Computed values

Sc5Si6 (Cmmm) was studied in DFT-r2SCAN, where its B0 equals 106 GPa.

Ag5Mg2 (C2/c) was studied in DFT-r2SCAN, where its electrical resistivity of a square nanowire 8 nm wide at 300 K (r2SCAN, with any SOC correction) equals 16.2 uOhm cm, its τ_Drude (300 K, r2SCAN, SOC-corrected where applicable) equals 20.0 fs, its r2SCAN Ziman electron-phonon resistivity at 77 K, SOC-corrected where applicable equals 0.88 uOhm cm, its plasma frequency ωp (r²SCAN, with any spin-orbit correction) equals 7.25 eV, its (1/ρ)(dρ/dT) of the phonon-limited resistivity at 300 K in r2SCAN with any SOC correction equals 0.352 % per K and its resistivity anisotropy ρ_max/ρ_min equals 1.64.

Within DFT-r2SCAN, Li2HfS3 (C2/m) is found to have a shear modulus of elasticity of 35 GPa and an E-modulus of 87 GPa.

Ge3Ni5Y (Pnma) was studied in r²SCAN, quasi-harmonic to first order, where its average linear CTE at 300 K (r2SCAN) equals 11.5 ppm/°C, its mean linear CTE (300–1000 K, r2SCAN) equals 12.2 ppm/°C, its Grüneisen γ (300 K, r²SCAN) equals 1.88 and its constant-volume thermal pressure coefficient at 300 K from the r2SCAN functional equals 5.36 MPa/K.

natisite-type GeNa2O5Ti was studied in DFT-HSE06, where its calculated band gap equals 5.33 eV.

Within DFT-r2SCAN, Pd5Te6(1 3 0) surface (C2/m) (remark: perhaps lowered by a distortion) is found to have a surface energy γ of 0.33 J m-2.

CaIr2Zr2(1 0 3) surface (I4/mmm) was studied in DFT-r2SCAN, where its work function φ equals 3.12 eV.

CuNpTe2 (P21/c) was studied in the Hubbard-I limit (on PBEsol, with multiplets scaled as the lanthanides' are), where its f-ion oxidation state (Hubbard-I) equals 3 and its energy cost of promoting an electron from the occupied bands into the f states within Hubbard-I equals 3.3 eV.

AuCo2Tm5(1 1 2) surface (I4/mcm) was studied in DFT-r2SCAN, where its work function φ equals 2.92 eV.

Bi2Sb2Te3Se3 (R3m) (plane: (1 0 1), donors: 5, acceptors: 5, bias: 0.3, share: 50) was studied in Kwant, on bands from HSE06's form (at 50% exact exchange) with spin-orbit coupling, where its reverse tunneling current at VR = 0.3 V equals 7.06 log₁₀ of A/cm², its tunneling resistance-area product (RA) at zero bias equals -7.4 log₁₀ of Ω cm² and its forward peak current density of the tunnel junction equals 6.3 log₁₀ of A/cm².

Within DD-RSH-CAM with spin-orbit coupling, calcite-type BGaO3 (R-3c) is found to have a calculated band gap of 7.98 eV.

Within G0W0 from r²SCAN, As2Li4Y (R-3m) (start: r²SCAN) is found to have a G0W0 quasiparticle weight at the Fermi level (r2SCAN starting point) of 0.68, a reduction in band dispersion at EF by G₀W₀ corrections to r²SCAN of 1 % and an occupied bandwidth from G₀W₀ on top of r²SCAN of 0.84 eV.

Within r²SCAN+U, F6Fe4O (C2/c) is found to have a maximum local magnetic moment of 3.49 μB, a μ0M of 0.00 T and a lowest energy among non-FM spin configurations, referenced to FM of -29 meV per magnetic atom.

Ta2MnB2 (P4/mbm) was studied in DFT-r2SCAN, where its ρ_calc equals 13.01 g/cm^3, its decomposition energy (negative if stable) equals 10 meV atom⁻¹, its cohesion energy equals 7.00 eV per atom and its DOS at the Fermi level equals 0.41 per eV per atom.

Co3MoTi4 (P4/mmm) (double counting: fixed, bands: r2scan, kelvin: 600) was studied in r²SCAN+DMFT at 600 K with a fixed double counting, where its relative resistivity variation (assumed scattering rate 1/τ → 0.1/τ) equals 75 %.

HgKO9P3 (P212121) was studied in r²SCANh, where its calculated minimum direct band gap equals 4.81 eV, its ρ_calc equals 4.04 g/cm^3 and its decomposition energy (negative if stable) equals -14 meV atom⁻¹.

Within DFT-r2SCAN, hcp Ag(0001) surface (P63/mmc) is found to have a work function φ of 4.36 eV. As measured, Ag (phase not stated) has a work function of 4.26 eV (polycrystal, not well substantiated, photoelectric).

Within DFT-r2SCAN, the (10-11) surface of Sc2Fe3Al (R-3m) is found to have a work function φ of 3.10 eV.

Within DFT-r2SCAN, Ca3Pt4Zn7 (C2/m) is found to have a smallest unscreened plasma frequency for any polarisation direction of 3.15 eV, a largest principal plasma frequency of 4.97 eV, an ωp,a of 3.45 eV, an ωp (E ∥ b) of 4.97 eV, a plasma frequency along the c axis of 3.17 eV and an rms Fermi velocity of 5.30 10⁵ m/s.

Within DFT-r2SCAN, MgS4Sc2 thiospinel is found to have a ρ_calc of 2.66 g/cm^3, a decomposition energy (negative if stable) of -14 meV atom⁻¹ and a cohesion energy of 5.15 eV per atom.

Within DFT-HSE06, SrTiN2 (P4/nmm) (temperature: 300) is found to have a lattice thermal conductivity along the c axis at 300 K (BTE, HSE06) of 9.16 W/(m K).

C3Nb2Ta2 (C2/m) was studied in Eliashberg theory (on r²SCAN's linear response, with PBEsol's spin-orbit correction), where its Sommerfeld coefficient γ (r2SCAN, SOC-corrected where applicable) equals 8.38 mJ/(mol K²), its anisotropic Eliashberg Tc (r2SCAN, with any spin-orbit correction) equals 0.9 K, its electron-phonon interaction constant λ equals 0.43, its superconducting Tc within the isotropic approximation to Eliashberg theory equals 0.8 K, its intrinsic London penetration depth from r²SCAN, with any correction for spin-orbit coupling equals 56 nm and its ξ0 (clean limit) equals 623 nm.

defect chalcopyrite ZnGa2S4 (I-4) was studied in r²SCAN+rVV10, where its κL along a at 300 K (BTE, r2SCAN) equals 13.30 W/(m K), its b-axis κl at T = 300 K obtained by solving the BTE with the r²SCAN functional equals 13.30 W/(m K), its lattice thermal conductivity along the c axis at 300 K (BTE, r2SCAN) equals 17.59 W/(m K), its cutoff MFP giving half of the total lattice thermal conductivity at 300 K by the BTE with the r2SCAN meta-GGA equals 160.1 nm, its r2SCAN-BTE orientationally averaged lattice thermal conductivity at 300 K in the isotopically pure limit equals 15.23 W/(m K) and its four-phonon contribution to the total scattering rate of heat-carrying phonons at 300 K (BTE, r2SCAN) equals 7.0 %.

Within r²SCAN+rVV10, B8 MgTe is found to have a lattice contribution to the thermal conductivity at 300 K, maximized over direction (Boltzmann equation, r2SCAN functional) of 3.75 W/(m K).